1. elementary step CH₃N(CH)CH₂* + * → CH₃NCH₂* + CH* on Al-terminated RuAl(100): harmonic transition-state theory on RPBE//rev-vdW-DF2 log₁₀ of the forward rate constant kf (s⁻¹) at 200 °C 4.4, log₁₀ of the forward rate constant kf (s⁻¹) at 300 °C 6.1, log₁₀ of the forward rate constant kf (s⁻¹) at 400 °C 7.3, log10 of the reverse rate constant in s⁻¹ at 300 °C, per site at unit coverages 5.6
2. Cu(111): cyclo[CH₂CHCHCHCHCHCHCH]* → cyclo[CHCHCHCHCHCHCHCH]* + H*: harmonic transition-state theory on r2SCAN+rVV10//rev-vdW-DF2 (remark: the same calculation in rev-vdW-DF2 missed its lab check on barriers) log₁₀ of the forward rate constant kf (s⁻¹) at 200 °C 5.1, log₁₀ of the forward rate constant kf (s⁻¹) at 300 °C 6.6, log₁₀ of the forward rate constant kf (s⁻¹) at 400 °C 7.7, log10 of the reverse rate constant in s⁻¹ at 300 °C, per site at unit coverages 3.0
3. reaction RhCp(CO)* → Rh(CO)* + (Cp)* on Si-terminated MnP-type RhSi(011) (axes b < a < c): harmonic transition-state theory on r2SCAN+rVV10//rev-vdW-DF2 (remark: the same calculation in rev-vdW-DF2 missed its lab check on barriers; a much lower path may exist; DFT didn't follow the whole path) log₁₀ of the forward rate constant kf (s⁻¹) at 200 °C -2.2, log₁₀ of the forward rate constant kf (s⁻¹) at 300 °C 0.1, log₁₀ of the forward rate constant kf (s⁻¹) at 400 °C 1.8, log10 of the reverse rate constant in s⁻¹ at 300 °C, per site at unit coverages 3.1
4. reaction Ir(MeCp)(chd)* → Ir(cyclo[C(CH2)CHCHCHCH])(chd)* + H* on Ir(111) precovered with 7.4 O per nm², 1.61 nm² cell, chd: 1,3-cyclohexadiene: harmonic transition-state theory on RPBE//rev-vdW-DF2 (remark: an adsorbed state may be short-lived; the barrier may be too high, as the path starts above the reactants' lowest state; may be too fast, as any rise to the separated fragments isn't counted; the reactant is unbound in this method, so this means little) log₁₀ of the forward rate constant kf (s⁻¹) at 200 °C 1.2, log₁₀ of the forward rate constant kf (s⁻¹) at 300 °C 3.3, log₁₀ of the forward rate constant kf (s⁻¹) at 400 °C 4.7
5. reaction Al(N(CH3)2)(CH3)2* → Al(CH3)2* + N(CH3)2* on Mo(110): harmonic transition-state theory on optB88-vdW//rev-vdW-DF2 (remark: the same calculation in rev-vdW-DF2 missed its lab check on barriers) log₁₀ of the forward rate constant kf (s⁻¹) at 200 °C 7.9, log₁₀ of the forward rate constant kf (s⁻¹) at 300 °C 8.8, log₁₀ of the forward rate constant kf (s⁻¹) at 400 °C 9.3, log10 of the reverse rate constant in s⁻¹ at 300 °C, per site at unit coverages 7.6, log10 of the reactive sticking coefficient at 300 °C 0.0
6. the reaction Al(CH3)3* → Al(CH3)2* + CH3* on Al-terminated θ-CuAl2(001) precovered with 6.8 CH3 per nm², 1.46 nm² cell: harmonic transition-state theory on RPBE//rev-vdW-DF2 (remark: the surface itself rearranges; the layer rearranges into a higher form than its reference, and a lower one may exist; the reactant is unbound in this method, so this means little) log₁₀ of the forward rate constant kf (s⁻¹) at 200 °C -12.7, log₁₀ of the forward rate constant kf (s⁻¹) at 300 °C -8.6, log₁₀ of the forward rate constant kf (s⁻¹) at 400 °C -5.8
7. the reaction COOH* → CO2* + H* on Si-terminated hexagonal MoSi2(10-11): harmonic transition-state theory on RPBE//rev-vdW-DF2 (remark: the surface itself rearranges) log₁₀ of the forward rate constant kf (s⁻¹) at 200 °C 5.6, log₁₀ of the forward rate constant kf (s⁻¹) at 300 °C 6.9, log₁₀ of the forward rate constant kf (s⁻¹) at 400 °C 7.8
8. the reaction Al(CH3CH(CH2)CH3)(N(CH3)2)* → Al(CH3CH(CH2)CH3)* + N(CH3)2* on Al-terminated γ-TiAl(110): harmonic transition-state theory on rev-vdW-DF2 (remark: this method missed its lab check on barriers) log₁₀ of the forward rate constant kf (s⁻¹) at 200 °C 5.4, log₁₀ of the forward rate constant kf (s⁻¹) at 300 °C 6.8, log₁₀ of the forward rate constant kf (s⁻¹) at 400 °C 7.8, log10 of the reverse rate constant in s⁻¹ at 300 °C, per site at unit coverages 8.5
9. reaction Ti(CH3CH(CH3)O)3(NH3)* → Ti(CH3CH(CH3)O)3* + NH3* on N/Ti-terminated TiN(100): harmonic transition-state theory on optB88-vdW//rev-vdW-DF2 (remark: the same calculation in rev-vdW-DF2 missed its lab check on barriers; the saddle is mainly another motion than the bond's breaking) log₁₀ of the forward rate constant kf (s⁻¹) at 200 °C 10.1, log₁₀ of the forward rate constant kf (s⁻¹) at 300 °C 10.6, log₁₀ of the forward rate constant kf (s⁻¹) at 400 °C 11.0, log10 of the reverse rate constant in s⁻¹ at 300 °C, per site at unit coverages 10.0
10. reaction Ru(EtCp)2* → Ru(cyclo[C(CHCH3)CHCHCHCH])(EtCp)* + H* on Ru(0001) precovered with 5.0 O per nm², in-plane cell area 1.59 nm²: harmonic transition-state theory on optB88-vdW//rev-vdW-DF2 (remark: the same calculation in rev-vdW-DF2 missed its lab check on clean surfaces' barriers; the barrier may be too high, as the path starts above the reactants' lowest state; may be too fast, as any rise to the separated fragments isn't counted) log₁₀ of the forward rate constant kf (s⁻¹) at 200 °C 5.2, log₁₀ of the forward rate constant kf (s⁻¹) at 300 °C 6.5, log₁₀ of the forward rate constant kf (s⁻¹) at 400 °C 7.5
11. dissociation of adsorbed AlH₃ into adsorbed AlH₂ and H on the Al/Ni-terminated NiAl(110) surface: harmonic transition-state theory on optB88-vdW//rev-vdW-DF2 (remark: the same calculation in rev-vdW-DF2 missed its lab check on barriers) log₁₀ of the forward rate constant kf (s⁻¹) at 200 °C 12.9, log₁₀ of the forward rate constant kf (s⁻¹) at 300 °C 13.1, log₁₀ of the forward rate constant kf (s⁻¹) at 400 °C 13.1, log10 of the reverse rate constant in s⁻¹ at 300 °C, per site at unit coverages 11.4, log10 of the reactive sticking coefficient at 300 °C 0.0
12. splitting of surface-bound Mo(NH₃)F into surface-bound Mo(NH₂)F and one hydrogen adatom on the (001) face of beta-Mo₂N terminated by molybdenum and nitrogen: harmonic transition-state theory on optB88-vdW//rev-vdW-DF2 (remark: the same calculation in rev-vdW-DF2 missed its lab check on barriers) log₁₀ of the forward rate constant kf (s⁻¹) at 200 °C 7.2, log₁₀ of the forward rate constant kf (s⁻¹) at 300 °C 7.9, log₁₀ of the forward rate constant kf (s⁻¹) at 400 °C 8.5, log10 of the reverse rate constant in s⁻¹ at 300 °C, per site at unit coverages -2.2
13. CH₃NH* dissociation into CH₃* and NH* on the Al/Rh-terminated RhAl(110) surface: harmonic transition-state theory on r2SCAN+rVV10//rev-vdW-DF2 (remark: the same calculation in rev-vdW-DF2 missed its lab check on barriers) log₁₀ of the forward rate constant kf (s⁻¹) at 200 °C -3.8, log₁₀ of the forward rate constant kf (s⁻¹) at 300 °C -0.8, log₁₀ of the forward rate constant kf (s⁻¹) at 400 °C 1.3, log10 of the reverse rate constant in s⁻¹ at 300 °C, per site at unit coverages -4.7
14. the reaction Rh(MeCp)* → Rh(cyclo[C(CH2)CHCHCHCH])* + H* on Rh(211): harmonic transition-state theory on rev-vdW-DF2 (remark: this method missed its lab check on barriers) log₁₀ of the forward rate constant kf (s⁻¹) at 200 °C 8.4, log₁₀ of the forward rate constant kf (s⁻¹) at 300 °C 9.2, log₁₀ of the forward rate constant kf (s⁻¹) at 400 °C 9.8, log10 of the reverse rate constant in s⁻¹ at 300 °C, per site at unit coverages 5.4
15. dissociation of adsorbed CH₃O into adsorbed HCHO and H on the Co/Si-terminated CoSi(100) surface: harmonic transition-state theory on optB88-vdW//rev-vdW-DF2 (remark: the same calculation in rev-vdW-DF2 missed its lab check on barriers) log₁₀ of the forward rate constant kf (s⁻¹) at 200 °C 5.3, log₁₀ of the forward rate constant kf (s⁻¹) at 300 °C 6.5, log₁₀ of the forward rate constant kf (s⁻¹) at 400 °C 7.4, log10 of the reverse rate constant in s⁻¹ at 300 °C, per site at unit coverages 10.7
16. the reaction SiClN(CH3)2* → SiN(CH3)2* + Cl* on Si-terminated CoSi2(111): harmonic transition-state theory on RPBE//rev-vdW-DF2 (remark: no saddle was found on the path) log₁₀ of the forward rate constant kf (s⁻¹) at 200 °C 10.3, log₁₀ of the forward rate constant kf (s⁻¹) at 300 °C 11.2, log₁₀ of the forward rate constant kf (s⁻¹) at 400 °C 11.8, log10 of the reverse rate constant in s⁻¹ at 300 °C, per site at unit coverages 9.9
17. the reaction SiHI3* → SiHI2* + I* on Ni/Si-terminated NiSi(111): harmonic transition-state theory on rev-vdW-DF2 (remark: this method missed its lab check on barriers; the saddle is mainly another motion than the bond's breaking; further bonds break past the saddle) log₁₀ of the forward rate constant kf (s⁻¹) at 200 °C 11.8, log₁₀ of the forward rate constant kf (s⁻¹) at 300 °C 11.9, log₁₀ of the forward rate constant kf (s⁻¹) at 400 °C 12.0, log10 of the reverse rate constant in s⁻¹ at 300 °C, per site at unit coverages -2.1, log10 of the reactive sticking coefficient at 300 °C 0.0
18. *CH₂NC(CH₃)NC → *CHNC(CH₃)NC + *H over Ni(111): harmonic transition-state theory on rev-vdW-DF2 (remark: this method missed its lab check on barriers) log₁₀ of the forward rate constant kf (s⁻¹) at 200 °C 9.0, log₁₀ of the forward rate constant kf (s⁻¹) at 300 °C 9.7, log₁₀ of the forward rate constant kf (s⁻¹) at 400 °C 10.2, log10 of the reverse rate constant in s⁻¹ at 300 °C, per site at unit coverages 7.4
19. elementary step AlH(CH₃)₂* + * → AlH(CH₃)* + CH₃* on Al-terminated Al₃Ta(110): harmonic transition-state theory on optB88-vdW//rev-vdW-DF2 (remark: the same calculation in rev-vdW-DF2 missed its lab check on barriers) log₁₀ of the forward rate constant kf (s⁻¹) at 200 °C 7.8, log₁₀ of the forward rate constant kf (s⁻¹) at 300 °C 8.8, log₁₀ of the forward rate constant kf (s⁻¹) at 400 °C 9.4, log10 of the reverse rate constant in s⁻¹ at 300 °C, per site at unit coverages 9.6, log10 of the reactive sticking coefficient at 300 °C 0.0
20. CH₃CHCH₂_ads → CH₃CHCH_ads + H_ads on silicon-terminated tetragonal WSi₂(112): harmonic transition-state theory on r2SCAN+rVV10//rev-vdW-DF2 (remark: the same calculation in rev-vdW-DF2 missed its lab check on barriers) log₁₀ of the forward rate constant kf (s⁻¹) at 200 °C 1.3, log₁₀ of the forward rate constant kf (s⁻¹) at 300 °C 3.4, log₁₀ of the forward rate constant kf (s⁻¹) at 400 °C 4.8, log10 of the reverse rate constant in s⁻¹ at 300 °C, per site at unit coverages 1.3, log10 of the reactive sticking coefficient at 300 °C -1.6
21. cleavage of the N,N'-dimethylacetamidinate ligand from adsorbed AlH₂(Me-amd) on Al/Ir-terminated IrAl(110) (both fragments remaining adsorbed), Me-amd: N,N'-dimethylacetamidinate: harmonic transition-state theory on RPBE//rev-vdW-DF2 (remark: a bond is so stretched that an adsorbate may be little more than its pieces; the barrier may be far too high, as the path may not begin at the reactant's lowest pose; DFT didn't follow the whole path) log₁₀ of the forward rate constant kf (s⁻¹) at 200 °C -15.6, log₁₀ of the forward rate constant kf (s⁻¹) at 300 °C -11.2, log₁₀ of the forward rate constant kf (s⁻¹) at 400 °C -8.0, log10 of the reverse rate constant in s⁻¹ at 300 °C, per site at unit coverages 4.1
22. dissociation of adsorbed CH₃C(CH)C(CH₂)CH₃ into adsorbed CH₃C(C)C(CH₂)CH₃ and adsorbed H on the Ru/Si-terminated (110) surface of CsCl-type RuSi: harmonic transition-state theory on r2SCAN+rVV10//rev-vdW-DF2 (remark: the same calculation in rev-vdW-DF2 missed its lab check on barriers) log₁₀ of the forward rate constant kf (s⁻¹) at 200 °C 9.5, log₁₀ of the forward rate constant kf (s⁻¹) at 300 °C 10.3, log₁₀ of the forward rate constant kf (s⁻¹) at 400 °C 11.0, log10 of the reverse rate constant in s⁻¹ at 300 °C, per site at unit coverages 10.3
23. *CHNH → *HCN + *H over W(110): harmonic transition-state theory on rev-vdW-DF2 (remark: this method missed its lab check on barriers) log₁₀ of the forward rate constant kf (s⁻¹) at 200 °C 4.1, log₁₀ of the forward rate constant kf (s⁻¹) at 300 °C 5.6, log₁₀ of the forward rate constant kf (s⁻¹) at 400 °C 6.8, log10 of the reverse rate constant in s⁻¹ at 300 °C, per site at unit coverages -2.1
24. dissociation of adsorbed CHC into adsorbed C2 and H on the Al/Sc-terminated Al₃Sc(111) surface: harmonic transition-state theory on RPBE//rev-vdW-DF2 (remark: the surface itself rearranges) log₁₀ of the forward rate constant kf (s⁻¹) at 200 °C 3.9, log₁₀ of the forward rate constant kf (s⁻¹) at 300 °C 5.5, log₁₀ of the forward rate constant kf (s⁻¹) at 400 °C 6.7, log10 of the reverse rate constant in s⁻¹ at 300 °C, per site at unit coverages 3.9